According to PBEsol, MgHgZn2Se4 (space group P3m1) has a softest optical mode frequency at q = 0 (negative if unstable) of 26.06 1/cm.
According to PBEsol, Ta3MoCo2 (space group Fmm2) has a softest optical mode frequency at q = 0 (negative if unstable) of 100.5 1/cm.